BaCaSn (Pnma) (temperature: 300, bands: hse06, carriers: electrons, doping: 19) was studied in strained cells' stresses (r²SCAN), where its longitudinal (P-wave) modulus fed into AMSET equals 56 GPa.
orthorhombic LaScO3 (Pnma) was studied in r2SCAN, where its incompressibility equals 167 GPa.